According to r²SCAN, Mg3NiRh2Sn3 (space group P-62m) has a shortest Ni–Sn distance of 2.63 Å, a shortest Rh–Sn distance of 2.72 Å and a shortest Mg–Rh distance of 2.83 Å. According to r2SCAN+U, BiMnCr2O8 (bismuth manganese chromium oxide) (space group Cmmm) has a 6s-projected electron count per Bi site in the occupied bands of 1.0, an EF-referenced center of mass of the occupied Bi 6s partial DOS of -9.88 eV, a 6p-projected electron count per Bi site in the occupied bands of 1.0, an EF-referenced center of mass of the occupied Bi 6p partial DOS of -5.35 eV, a 3d-projected electron count per Mn site in the occupied bands of 4.8 and an EF-referenced center of mass of the occupied Mn 3d partial DOS of -4.74 eV. At the HSE level, Rb3FeBr5 (rubidium iron bromide) (space group Ibam) shows a calculated direct band gap of 3.58 eV. At the r²SCAN level, YZr2Si2 (space group P4/mbm) shows a zz component of the Y electric-field-gradient tensor in its principal axis system of 6.59 ×10²¹ V/m², an EFG asymmetry (Y) of 0.00, a zz component of the Zr electric-field-gradient tensor in its principal axis system of 7.00 ×10²¹ V/m², an EFG asymmetry (Zr) of 0.22, an unsigned quadrupole coupling constant (QCC) of Zr of 29.8 MHz and a highest NQR transition frequency for Zr of 8.86 MHz.